Simulation summary

- AuYSi (space group P-6m2), neutral missing Au atom (V_Au), periodic cell with 36 atoms: DFT (PBEsol) (remark: doubtful: it relaxed to a cell whose proportions differ from the given one's by over 8%) average DOS within approximately ±0.4 eV of the Fermi level 0.531 states/eV per atom